Relaxed structures from a DFT study of B on C's site next to interstitial H in C (Fd-3m)

They can include metastable forms and reference structures, such as a clean host or a free molecule. Learned potentials proposed many of the starting structures, and made any amorphous part.

A periodic cell (BC215H, charge -1, net moment 1 μB), relaxed in HSE06:
217
Lattice="0 0 10.6793 0 -10.6793 0 10.6793 0 0" pbc="T T T"
C 0.444 -10.236 0.443
C 4.005 -10.233 0.449
C 7.565 -10.235 0.445
C 2.226 -8.454 0.449
C 9.346 -8.455 0.445
C 0.446 -6.677 0.446
C 7.566 -6.675 0.446
C 2.224 -4.898 0.443
C 5.785 -4.893 0.445
C 9.343 -4.897 0.442
C 0.442 -3.12 0.437
C 4.004 -3.114 0.444
C 7.562 -3.115 0.442
C 2.224 -1.336 0.442
C 5.783 -1.334 0.446
C 9.338 -1.337 0.438
C 5.788 -8.452 0.451
C 4.007 -6.67 0.452
C 3.114 -9.345 1.339
C 6.675 -9.344 1.338
C 10.232 -9.348 1.332
C 1.335 -7.568 1.338
C 4.896 -7.563 1.34
C 8.455 -7.567 1.335
C 3.115 -5.785 1.336
C 6.674 -5.785 1.335
C 10.233 -5.79 1.333
C 1.332 -4.017 1.322
C 4.893 -4.004 1.334
C 8.451 -4.008 1.331
C 3.111 -2.228 1.331
C 6.67 -2.226 1.332
C 10.227 -2.232 1.322
C 1.331 -0.449 1.33
C 4.891 -0.445 1.338
C 8.445 -0.447 1.325
C 2.221 -10.239 2.226
C 5.782 -10.234 2.228
C 9.325 -10.241 2.205
C 0.446 -8.461 2.229
C 4.004 -8.454 2.23
C 7.564 -8.455 2.226
C 2.226 -6.675 2.226
C 5.785 -6.675 2.227
C 9.344 -6.68 2.225
C 0.442 -4.903 2.219
C 4.004 -4.897 2.223
C 7.562 -4.897 2.224
C 2.219 -3.138 2.202
C 5.78 -3.115 2.223
C 9.338 -3.121 2.218
C 0.433 -1.348 2.204
C 3.999 -1.335 2.228
C 7.558 -1.337 2.218
C 1.334 -9.359 3.121
C 4.89 -9.345 3.122
C 8.452 -9.348 3.112
C 3.114 -7.562 3.116
C 6.676 -7.566 3.116
C 10.236 -7.57 3.116
C 1.334 -5.788 3.113
C 4.895 -5.783 3.115
C 8.453 -5.79 3.113
C 3.113 -4.012 3.107
C 6.67 -4.006 3.113
C 10.227 -4.018 3.107
C 1.327 -2.268 3.072
C 4.891 -2.225 3.114
C 8.442 -2.232 3.107
C 10.196 -0.453 3.076
C 3.098 -0.448 3.121
C 6.674 -0.447 3.111
C 0.401 -10.27 3.96
C 3.998 -10.231 4.023
C 7.562 -10.236 4.003
C 5.788 -8.451 4.009
C 9.349 -8.461 4.005
C 2.23 -8.448 4.013
C 0.446 -6.676 4.005
C 4.009 -6.669 4.007
C 7.566 -6.677 4.005
C 2.224 -4.898 4.002
C 5.784 -4.894 4.004
C 9.339 -4.903 4.001
C 0.432 -3.138 3.992
C 3.997 -3.12 3.998
C 7.557 -3.12 4.001
C 2.192 -1.39 3.955
C 5.786 -1.331 3.999
C 9.323 -1.348 3.992
C 1.138 -0.651 4.697
C 10.24 -9.359 4.894
C 3.156 -9.278 4.919
C 6.676 -9.344 4.897
C 1.338 -7.56 4.897
C 8.458 -7.568 4.895
C 4.917 -7.541 4.902
C 3.117 -5.781 4.896
C 6.679 -5.781 4.896
C 10.233 -5.788 4.893
C 1.331 -4.01 4.891
C 4.893 -4.003 4.893
C 8.442 -4.017 4.892
C 10.192 -2.268 4.887
C 3.109 -2.23 4.884
C 6.671 -2.225 4.892
C 4.898 -0.449 4.893
C 8.449 -0.449 4.89
H 1.811 -0.051 5.37
C 5.787 -10.23 5.79
C 9.346 -10.239 5.781
C 7.569 -8.454 5.786
C 0.453 -8.448 5.79
C 4.047 -8.41 5.794
C 2.23 -6.667 5.789
C 5.798 -6.661 5.787
C 9.346 -6.675 5.785
C 0.443 -4.898 5.783
C 4.006 -4.89 5.785
C 7.563 -4.898 5.784
C 2.221 -3.115 5.781
C 5.787 -3.116 5.786
C 9.322 -3.138 5.778
C 0.395 -1.39 5.752
C 4.019 -1.343 5.76
C 7.561 -1.336 5.783
C 2.418 -9.978 5.978
C 1.36 -9.278 6.715
C 4.921 -9.325 6.696
C 8.459 -9.345 6.674
C 6.687 -7.555 6.679
C 10.236 -7.562 6.674
C 3.129 -7.54 6.689
C 1.336 -5.781 6.676
C 4.901 -5.775 6.678
C 8.456 -5.785 6.674
C 3.114 -4 6.673
C 6.677 -4.005 6.673
C 10.227 -4.012 6.672
C 1.324 -2.23 6.669
C 4.895 -2.223 6.664
C 8.451 -2.228 6.671
B 3.164 -0.416 6.723
C 6.675 -0.443 6.676
C 10.241 -0.448 6.658
C 0.464 -10.231 7.557
C 4.068 -10.2 7.628
C 7.569 -10.233 7.565
C 9.35 -8.454 7.563
C 2.235 -8.41 7.607
C 5.804 -8.44 7.57
C 0.448 -6.669 7.569
C 4.013 -6.659 7.573
C 7.572 -6.67 7.566
C 2.226 -4.89 7.565
C 5.787 -4.888 7.566
C 9.343 -4.897 7.564
C 0.438 -3.12 7.557
C 4.002 -3.107 7.561
C 7.563 -3.114 7.564
C 2.2 -1.343 7.578
C 5.785 -1.329 7.566
C 9.348 -1.335 7.558
C 10.242 -9.345 8.45
C 3.137 -9.325 8.48
C 6.685 -9.34 8.461
C 4.903 -7.556 8.462
C 8.46 -7.563 8.455
C 1.343 -7.541 8.476
C 3.118 -5.775 8.46
C 6.678 -5.781 8.456
C 10.235 -5.783 8.455
C 1.333 -4.003 8.453
C 4.894 -3.998 8.453
C 8.454 -4.004 8.452
C 3.104 -2.223 8.454
C 6.674 -2.222 8.452
C 10.234 -2.225 8.45
C 1.333 -0.449 8.457
C 4.921 -0.428 8.481
C 8.458 -0.445 8.451
C 2.23 -10.23 9.346
C 9.348 -10.234 9.341
C 0.45 -8.451 9.347
C 7.571 -8.452 9.347
C 5.789 -6.669 9.348
C 9.347 -6.675 9.345
C 0.445 -4.894 9.343
C 4.007 -4.888 9.347
C 7.565 -4.893 9.344
C 2.227 -3.116 9.346
C 5.784 -3.11 9.343
C 9.343 -3.115 9.34
C 0.44 -1.331 9.346
C 4.007 -1.329 9.344
C 7.566 -1.334 9.343
C 5.803 -10.233 9.363
C 4.011 -8.44 9.363
C 2.228 -6.661 9.358
C 1.338 -9.344 10.236
C 4.902 -9.34 10.245
C 8.458 -9.344 10.234
C 3.12 -7.555 10.246
C 6.678 -7.563 10.237
C 10.236 -7.566 10.235
C 1.336 -5.781 10.238
C 4.896 -5.781 10.237
C 8.455 -5.785 10.233
C 3.113 -4.005 10.236
C 6.673 -4.003 10.233
C 10.233 -4.006 10.229
C 1.333 -2.225 10.231
C 4.893 -2.222 10.233
C 8.452 -2.226 10.229
C 3.116 -0.443 10.235
C 6.682 -0.442 10.241
C 10.231 -0.447 10.233

A periodic cell (BC215H, charge -1, net moment 1 μB), relaxed in HSE06:
217
Lattice="0 0 10.6793 0 -10.6793 0 10.6793 0 0" pbc="T T T"
C 0.444 -10.234 0.446
C 4.005 -10.234 0.446
C 7.566 -10.234 0.448
C 2.225 -8.453 0.446
C 5.784 -8.454 0.447
C 9.344 -8.454 0.446
C 0.444 -6.674 0.446
C 4.004 -6.672 0.448
C 7.564 -6.674 0.447
C 2.225 -4.896 0.448
C 5.785 -4.894 0.446
C 9.344 -4.894 0.447
C 0.444 -3.115 0.447
C 4.004 -3.115 0.446
C 7.564 -3.115 0.446
C 2.224 -1.335 0.446
C 5.785 -1.334 0.446
C 9.342 -1.334 0.448
C 3.115 -9.343 1.336
C 6.675 -9.344 1.336
C 10.233 -9.344 1.336
C 1.334 -7.563 1.336
C 4.894 -7.563 1.336
C 8.454 -7.564 1.337
C 3.114 -5.784 1.335
C 6.674 -5.784 1.337
C 10.234 -5.784 1.337
C 1.335 -4.005 1.336
C 4.895 -4.005 1.336
C 8.454 -4.004 1.337
C 3.114 -2.226 1.336
C 6.675 -2.225 1.336
C 10.233 -2.224 1.336
C 1.333 -0.445 1.336
C 4.895 -0.444 1.336
C 8.454 -0.445 1.335
C 2.224 -10.233 2.223
C 5.786 -10.233 2.225
C 9.341 -10.234 2.223
C 0.443 -8.453 2.225
C 4.005 -8.452 2.225
C 7.564 -8.454 2.226
C 2.225 -6.671 2.223
C 5.785 -6.674 2.226
C 9.344 -6.674 2.226
C 0.444 -4.894 2.226
C 4.004 -4.897 2.223
C 7.565 -4.895 2.226
C 2.223 -3.117 2.225
C 5.785 -3.115 2.225
C 9.344 -3.115 2.226
C 0.442 -1.336 2.225
C 4.005 -1.335 2.223
C 7.567 -1.334 2.223
C 1.332 -9.341 3.114
C 4.9 -9.338 3.112
C 8.454 -9.343 3.115
C 3.113 -7.557 3.111
C 6.675 -7.563 3.117
C 10.233 -7.563 3.116
C 1.334 -5.784 3.115
C 4.895 -5.785 3.115
C 8.454 -5.784 3.116
C 3.116 -4.011 3.111
C 6.675 -4.005 3.116
C 10.233 -4.005 3.117
C 1.329 -2.23 3.112
C 4.897 -2.227 3.114
C 8.455 -2.225 3.115
C 3.114 -0.445 3.106
C 6.681 -0.446 3.111
C 10.227 -0.443 3.111
C 0.428 -10.233 3.998
C 4.003 -10.235 4.01
C 7.566 -10.233 4.005
C 5.786 -8.453 4.007
C 9.341 -8.451 4.006
C 2.223 -8.438 3.998
C 0.442 -6.671 4.006
C 4.005 -6.673 4.005
C 7.564 -6.674 4.006
C 2.224 -4.896 4.005
C 5.787 -4.897 4.006
C 9.344 -4.895 4.006
C 0.443 -3.116 4.007
C 4.006 -3.131 3.998
C 7.567 -3.117 4.006
C 2.226 -1.333 4.01
C 5.801 -1.336 3.998
C 9.342 -1.335 4.005
C 3.1 -9.308 4.89
C 6.677 -9.343 4.897
C 10.227 -9.339 4.896
C 1.329 -7.557 4.896
C 4.895 -7.562 4.897
C 8.453 -7.562 4.896
C 3.114 -5.784 4.896
C 6.676 -5.785 4.896
C 10.232 -5.783 4.896
C 1.334 -4.007 4.897
C 4.9 -4.011 4.896
C 8.455 -4.006 4.896
C 3.128 -2.261 4.89
C 6.681 -2.23 4.896
C 10.232 -2.225 4.897
C 4.931 -0.459 4.89
C 1.298 -0.431 4.89
C 8.454 -0.445 4.896
H 3.114 -0.445 5.083
C 2.184 -10.194 5.768
C 5.792 -10.235 5.788
C 9.342 -10.232 5.787
C 7.565 -8.452 5.786
C 0.431 -8.441 5.79
C 4.003 -8.446 5.788
C 2.223 -6.672 5.787
C 5.786 -6.673 5.786
C 9.34 -6.67 5.787
C 0.443 -4.895 5.786
C 4.006 -4.896 5.787
C 7.568 -4.898 5.787
C 2.225 -3.122 5.788
C 5.798 -3.128 5.79
C 9.343 -3.116 5.786
C 4.044 -1.375 5.768
C 0.437 -1.334 5.788
C 7.566 -1.336 5.787
C 1.311 -9.321 6.68
C 4.901 -9.337 6.684
C 8.453 -9.343 6.677
C 3.113 -7.561 6.679
C 6.678 -7.56 6.678
C 10.226 -7.557 6.675
C 1.334 -5.783 6.677
C 4.895 -5.785 6.677
C 8.454 -5.784 6.677
C 3.116 -4.007 6.679
C 6.682 -4.012 6.675
C 10.23 -4.008 6.678
C 1.328 -2.231 6.684
C 4.918 -2.248 6.68
C 8.455 -2.225 6.677
B 3.114 -0.445 6.696
C 6.677 -0.446 6.679
C 10.231 -0.443 6.679
C 0.441 -10.231 7.568
C 4.03 -10.208 7.591
C 7.565 -10.234 7.568
C 2.222 -8.451 7.568
C 9.342 -8.452 7.567
C 5.79 -8.448 7.564
C 0.443 -6.672 7.567
C 4.004 -6.673 7.568
C 7.566 -6.673 7.566
C 2.225 -4.895 7.568
C 5.786 -4.896 7.567
C 9.343 -4.896 7.566
C 0.438 -3.121 7.564
C 4.007 -3.118 7.568
C 7.566 -3.116 7.567
C 2.199 -1.36 7.591
C 5.787 -1.337 7.568
C 9.343 -1.334 7.568
C 3.122 -9.337 8.462
C 6.676 -9.343 8.457
C 10.232 -9.344 8.458
C 1.335 -7.562 8.458
C 4.895 -7.563 8.457
C 8.454 -7.564 8.457
C 3.114 -5.784 8.458
C 6.675 -5.785 8.457
C 10.233 -5.784 8.457
C 1.334 -4.006 8.457
C 4.894 -4.006 8.458
C 8.454 -4.005 8.457
C 3.106 -2.232 8.462
C 6.676 -2.224 8.458
C 10.232 -2.225 8.457
C 1.327 -0.453 8.462
C 4.901 -0.437 8.462
C 8.454 -0.445 8.458
C 2.225 -10.234 9.344
C 9.343 -10.233 9.348
C 0.445 -8.454 9.346
C 7.565 -8.454 9.347
C 2.224 -6.673 9.348
C 5.785 -6.674 9.347
C 9.344 -6.674 9.346
C 0.444 -4.895 9.347
C 4.005 -4.896 9.348
C 7.564 -4.894 9.346
C 5.784 -3.114 9.346
C 9.344 -3.115 9.347
C 4.004 -1.334 9.344
C 7.566 -1.335 9.348
C 5.791 -10.236 9.352
C 4.002 -8.448 9.352
C 2.227 -3.121 9.352
C 0.438 -1.332 9.352
C 1.335 -9.345 10.235
C 4.895 -9.343 10.237
C 8.454 -9.344 10.237
C 3.116 -7.56 10.239
C 6.674 -7.564 10.236
C 10.234 -7.564 10.236
C 1.334 -5.784 10.237
C 4.895 -5.784 10.237
C 8.454 -5.784 10.236
C 3.113 -4.008 10.239
C 6.674 -4.004 10.236
C 10.234 -4.004 10.236
C 1.334 -2.225 10.237
C 4.893 -2.224 10.235
C 8.454 -2.225 10.237
C 3.114 -0.445 10.234
C 6.678 -0.443 10.239
C 10.23 -0.446 10.239

A periodic cell (BC215H), relaxed in HSE06:
217
Lattice="0 0 10.6793 0 -10.6793 0 10.6793 0 0" pbc="T T T"
C 0.438 -10.233 0.442
C 4.001 -10.232 0.443
C 7.561 -10.233 0.444
C 2.22 -8.451 0.442
C 5.781 -8.452 0.444
C 9.339 -8.452 0.44
C 0.439 -6.672 0.44
C 4 -6.671 0.444
C 7.56 -6.673 0.442
C 2.22 -4.895 0.444
C 5.78 -4.893 0.443
C 9.339 -4.894 0.442
C 0.439 -3.115 0.444
C 4.001 -3.115 0.444
C 7.56 -3.114 0.443
C 2.219 -1.335 0.443
C 5.782 -1.334 0.444
C 9.337 -1.334 0.444
C 3.11 -9.341 1.33
C 6.671 -9.342 1.332
C 10.226 -9.341 1.328
C 1.329 -7.56 1.328
C 4.891 -7.562 1.332
C 8.449 -7.562 1.331
C 3.11 -5.781 1.331
C 6.67 -5.783 1.332
C 10.229 -5.783 1.331
C 1.329 -4.004 1.332
C 4.891 -4.004 1.333
C 8.45 -4.004 1.332
C 3.11 -2.224 1.333
C 6.67 -2.224 1.333
C 10.228 -2.225 1.332
C 1.328 -0.443 1.33
C 4.891 -0.443 1.333
C 8.447 -0.444 1.331
C 2.217 -10.23 2.217
C 5.781 -10.233 2.221
C 9.333 -10.232 2.215
C 7.559 -8.452 2.222
C 0.436 -8.449 2.215
C 4 -8.45 2.219
C 2.219 -6.666 2.215
C 5.78 -6.673 2.222
C 9.338 -6.672 2.221
C 0.439 -4.892 2.222
C 4 -4.894 2.22
C 7.56 -4.893 2.222
C 2.22 -3.114 2.221
C 5.78 -3.114 2.222
C 9.339 -3.114 2.222
C 0.437 -1.333 2.219
C 4 -1.334 2.221
C 7.56 -1.334 2.22
C 1.323 -9.336 3.098
C 4.891 -9.341 3.109
C 8.447 -9.342 3.11
C 6.669 -7.563 3.112
C 10.227 -7.561 3.11
C 3.108 -7.55 3.099
C 1.329 -5.781 3.11
C 4.891 -5.782 3.111
C 8.449 -5.783 3.111
C 3.111 -4.006 3.109
C 6.67 -4.004 3.112
C 10.229 -4.003 3.112
C 1.328 -2.224 3.109
C 4.891 -2.224 3.111
C 8.449 -2.224 3.111
C 3.108 -0.442 3.106
C 6.673 -0.444 3.109
C 10.216 -0.442 3.099
C 0.414 -10.228 3.976
C 3.998 -10.229 3.994
C 7.559 -10.232 4.001
C 5.779 -8.453 4.002
C 2.215 -8.427 3.976
C 9.336 -8.45 4
C 0.437 -6.669 4
C 4 -6.67 3.999
C 7.559 -6.673 4.002
C 2.22 -4.893 4.001
C 5.781 -4.894 4.001
C 9.339 -4.893 4.002
C 0.44 -3.113 4.002
C 4 -3.121 3.996
C 7.561 -3.115 4.001
C 2.216 -1.332 3.994
C 5.787 -1.333 3.996
C 9.336 -1.333 3.999
C 3.096 -9.298 4.851
C 6.67 -9.343 4.893
C 10.222 -9.34 4.887
C 1.327 -7.555 4.887
C 4.889 -7.561 4.89
C 8.448 -7.562 4.891
C 3.11 -5.782 4.891
C 6.671 -5.784 4.891
C 10.228 -5.782 4.891
C 1.33 -4.003 4.893
C 4.893 -4.007 4.892
C 8.45 -4.004 4.891
C 3.118 -2.237 4.888
C 6.673 -2.226 4.892
C 10.227 -2.223 4.89
C 4.904 -0.452 4.888
C 1.285 -0.43 4.851
C 8.448 -0.444 4.891
C 2.139 -10.152 5.683
H 2.937 -0.27 5.677
C 5.782 -10.233 5.784
C 9.337 -10.232 5.781
C 7.56 -8.452 5.782
C 0.435 -8.448 5.779
C 3.997 -8.447 5.78
C 2.219 -6.671 5.781
C 5.781 -6.672 5.782
C 9.339 -6.673 5.781
C 0.439 -4.894 5.782
C 4.001 -4.894 5.782
C 7.564 -4.897 5.782
C 2.22 -3.115 5.784
C 5.794 -3.127 5.785
C 9.339 -3.114 5.782
C 4.053 -1.387 5.769
C 0.434 -1.33 5.78
C 7.561 -1.334 5.782
C 1.327 -9.34 6.68
C 4.897 -9.335 6.677
C 8.449 -9.343 6.672
C 3.11 -7.561 6.672
C 6.673 -7.56 6.672
C 10.228 -7.562 6.671
C 1.33 -5.783 6.672
C 4.891 -5.784 6.672
C 8.452 -5.785 6.672
C 3.111 -4.006 6.674
C 6.678 -4.011 6.672
C 10.226 -4.007 6.672
C 1.322 -2.231 6.677
C 4.914 -2.247 6.676
C 8.45 -2.225 6.672
C 6.672 -0.445 6.674
C 10.227 -0.444 6.672
B 3.192 -0.526 6.818
C 0.441 -10.24 7.565
C 4.04 -10.197 7.605
C 7.561 -10.233 7.563
C 2.227 -8.454 7.565
C 9.34 -8.454 7.561
C 5.786 -8.446 7.56
C 0.441 -6.674 7.561
C 4.001 -6.673 7.563
C 7.562 -6.673 7.561
C 2.22 -4.895 7.563
C 5.783 -4.896 7.563
C 9.339 -4.896 7.561
C 0.433 -3.12 7.56
C 4.002 -3.121 7.568
C 7.563 -3.116 7.563
C 2.184 -1.373 7.605
C 5.788 -1.336 7.568
C 9.339 -1.335 7.563
C 3.121 -9.333 8.468
C 6.673 -9.342 8.453
C 10.231 -9.344 8.452
C 1.331 -7.564 8.452
C 4.892 -7.561 8.454
C 8.451 -7.563 8.452
C 3.111 -5.784 8.453
C 6.672 -5.784 8.453
C 10.23 -5.785 8.452
C 1.329 -4.006 8.453
C 4.892 -4.008 8.455
C 8.451 -4.005 8.453
C 3.104 -2.242 8.472
C 6.674 -2.225 8.455
C 10.227 -2.225 8.454
C 1.32 -0.455 8.468
C 4.908 -0.437 8.472
C 8.45 -0.444 8.453
C 2.221 -10.234 9.345
C 9.34 -10.234 9.342
C 0.441 -8.454 9.341
C 7.561 -8.453 9.341
C 2.221 -6.673 9.342
C 5.782 -6.673 9.343
C 9.34 -6.674 9.341
C 0.44 -4.895 9.341
C 4.001 -4.896 9.344
C 7.56 -4.894 9.342
C 5.781 -3.115 9.344
C 9.339 -3.115 9.343
C 4.002 -1.336 9.348
C 7.562 -1.335 9.344
C 5.792 -10.234 9.354
C 4.001 -8.444 9.352
C 2.221 -3.125 9.354
C 0.431 -1.334 9.352
C 1.331 -9.343 10.232
C 4.893 -9.341 10.236
C 8.45 -9.343 10.231
C 3.112 -7.558 10.236
C 6.671 -7.563 10.232
C 10.229 -7.563 10.23
C 1.33 -5.783 10.231
C 4.891 -5.784 10.233
C 8.45 -5.784 10.231
C 3.109 -4.009 10.238
C 6.671 -4.004 10.233
C 10.229 -4.004 10.232
C 1.328 -2.227 10.236
C 4.891 -2.225 10.235
C 8.45 -2.225 10.233
C 3.111 -0.444 10.235
C 6.676 -0.443 10.238
C 10.225 -0.445 10.236

A periodic cell (BC215H, charge -2), relaxed in HSE06:
217
Lattice="0 0 10.6793 0 -10.6793 0 10.6793 0 0" pbc="T T T"
C 0.444 -10.237 0.442
C 4.005 -10.233 0.449
C 7.564 -10.237 0.442
C 2.227 -8.455 0.45
C 9.347 -8.456 0.443
C 0.446 -6.678 0.446
C 7.567 -6.675 0.445
C 2.224 -4.9 0.441
C 5.785 -4.893 0.444
C 9.344 -4.898 0.441
C 0.442 -3.121 0.434
C 4.004 -3.114 0.442
C 7.562 -3.116 0.441
C 2.223 -1.336 0.441
C 5.783 -1.334 0.445
C 9.338 -1.338 0.436
C 5.788 -8.453 0.451
C 4.007 -6.671 0.452
C 10.231 -9.35 1.331
C 3.114 -9.347 1.341
C 6.674 -9.345 1.337
C 1.335 -7.57 1.339
C 4.896 -7.564 1.34
C 8.456 -7.568 1.335
C 3.115 -5.786 1.335
C 6.674 -5.786 1.334
C 10.234 -5.792 1.332
C 1.333 -4.021 1.318
C 4.892 -4.005 1.333
C 8.451 -4.009 1.33
C 3.11 -2.23 1.329
C 6.669 -2.227 1.331
C 10.228 -2.233 1.32
C 1.33 -0.451 1.329
C 4.89 -0.446 1.339
C 8.442 -0.447 1.32
C 2.221 -10.24 2.229
C 5.781 -10.234 2.229
C 9.319 -10.243 2.198
C 0.447 -8.465 2.23
C 4.004 -8.455 2.231
C 7.565 -8.456 2.226
C 2.227 -6.677 2.226
C 5.786 -6.675 2.227
C 9.345 -6.682 2.224
C 0.442 -4.905 2.218
C 4.004 -4.898 2.223
C 7.563 -4.898 2.223
C 2.218 -3.145 2.195
C 5.779 -3.115 2.222
C 9.339 -3.122 2.218
C 0.433 -1.35 2.202
C 3.996 -1.334 2.229
C 7.557 -1.338 2.217
C 1.335 -9.363 3.126
C 8.452 -9.35 3.11
C 4.889 -9.346 3.124
C 3.114 -7.563 3.118
C 6.676 -7.566 3.116
C 10.237 -7.573 3.116
C 1.334 -5.789 3.113
C 4.895 -5.784 3.114
C 8.453 -5.792 3.112
C 3.112 -4.013 3.104
C 6.669 -4.007 3.112
C 10.228 -4.019 3.107
C 1.333 -2.271 3.069
C 4.889 -2.225 3.113
C 8.442 -2.233 3.106
C 10.193 -0.45 3.072
C 3.096 -0.449 3.126
C 6.673 -0.447 3.11
C 0.401 -10.289 3.959
C 3.994 -10.229 4.027
C 7.563 -10.237 4.003
C 2.233 -8.452 4.016
C 5.789 -8.45 4.01
C 9.351 -8.465 4.005
C 0.447 -6.679 4.005
C 4.011 -6.669 4.008
C 7.567 -6.678 4.005
C 2.224 -4.898 4.001
C 5.784 -4.894 4.004
C 9.339 -4.905 4
C 0.432 -3.139 3.99
C 3.995 -3.119 3.997
C 7.556 -3.121 4
C 2.179 -1.39 3.956
C 5.784 -1.331 3.999
C 9.323 -1.35 3.991
C 1.098 -0.694 4.656
C 10.247 -9.363 4.893
C 3.159 -9.274 4.934
C 6.677 -9.345 4.897
C 1.34 -7.563 4.898
C 8.46 -7.57 4.894
C 4.922 -7.537 4.903
C 3.117 -5.781 4.895
C 6.68 -5.782 4.895
C 10.234 -5.789 4.892
C 1.331 -4.011 4.889
C 4.892 -4.003 4.891
C 8.439 -4.021 4.892
C 10.19 -2.271 4.891
C 3.107 -2.226 4.882
C 6.671 -2.226 4.891
C 8.45 -0.451 4.889
C 4.895 -0.448 4.893
H 1.802 -10.659 5.36
C 0.398 -1.39 5.737
C 5.787 -10.23 5.79
C 9.351 -10.24 5.779
C 0.457 -8.452 5.791
C 7.571 -8.455 5.785
C 4.05 -8.407 5.791
C 2.231 -6.667 5.79
C 5.801 -6.659 5.786
C 9.347 -6.677 5.785
C 0.443 -4.898 5.782
C 4.006 -4.889 5.784
C 7.562 -4.9 5.782
C 2.221 -3.111 5.779
C 5.786 -3.116 5.785
C 9.316 -3.145 5.776
C 4.015 -1.341 5.759
C 7.562 -1.336 5.782
C 2.419 -9.973 5.977
C 1.376 -9.274 6.717
C 4.921 -9.326 6.696
C 8.462 -9.347 6.672
C 6.688 -7.556 6.678
C 10.24 -7.563 6.672
C 3.131 -7.539 6.689
C 1.337 -5.781 6.675
C 4.902 -5.774 6.677
C 8.457 -5.786 6.673
C 3.113 -3.998 6.671
C 6.676 -4.005 6.671
C 10.226 -4.013 6.67
C 1.324 -2.226 6.665
C 4.894 -2.22 6.662
C 8.451 -2.23 6.668
B 3.161 -0.402 6.719
C 6.676 -0.443 6.675
C 10.248 -0.449 6.654
C 0.469 -10.229 7.552
C 4.071 -10.204 7.629
C 7.57 -10.233 7.563
C 9.352 -8.455 7.562
C 2.233 -8.407 7.608
C 5.805 -8.441 7.569
C 0.45 -6.669 7.569
C 4.014 -6.659 7.572
C 7.573 -6.671 7.565
C 2.226 -4.889 7.564
C 5.787 -4.888 7.565
C 9.344 -4.898 7.562
C 0.439 -3.119 7.553
C 4.002 -3.105 7.56
C 7.564 -3.114 7.562
C 2.201 -1.341 7.573
C 5.785 -1.328 7.566
C 9.35 -1.334 7.554
C 10.246 -9.346 8.447
C 10.235 -2.225 8.447
C 8.46 -0.446 8.448
C 3.138 -9.326 8.479
C 6.687 -9.34 8.46
C 4.903 -7.556 8.461
C 8.462 -7.564 8.454
C 1.345 -7.537 8.48
C 3.119 -5.774 8.46
C 6.678 -5.781 8.455
C 10.235 -5.784 8.453
C 1.333 -4.003 8.45
C 4.894 -3.997 8.452
C 8.454 -4.005 8.45
C 3.104 -2.22 8.452
C 6.674 -2.222 8.451
C 1.335 -0.448 8.453
C 4.925 -0.427 8.483
C 2.232 -10.23 9.345
C 9.35 -10.234 9.339
C 0.452 -8.45 9.347
C 7.572 -8.453 9.346
C 5.789 -6.67 9.347
C 9.349 -6.675 9.344
C 0.446 -4.894 9.342
C 4.007 -4.888 9.346
C 7.566 -4.893 9.343
C 2.227 -3.116 9.344
C 5.784 -3.11 9.342
C 9.344 -3.115 9.338
C 0.441 -1.331 9.342
C 4.008 -1.328 9.344
C 7.567 -1.334 9.341
C 5.806 -10.234 9.364
C 4.011 -8.441 9.363
C 2.228 -6.659 9.359
C 1.339 -9.345 10.235
C 4.902 -9.34 10.245
C 8.459 -9.345 10.232
C 3.12 -7.556 10.247
C 6.678 -7.564 10.236
C 10.237 -7.566 10.234
C 1.337 -5.782 10.238
C 4.897 -5.781 10.236
C 8.456 -5.786 10.232
C 3.113 -4.005 10.234
C 6.673 -4.003 10.231
C 10.233 -4.007 10.227
C 1.333 -2.226 10.229
C 4.893 -2.222 10.232
C 8.453 -2.227 10.227
C 3.116 -0.443 10.234
C 6.682 -0.442 10.24
C 10.232 -0.447 10.231
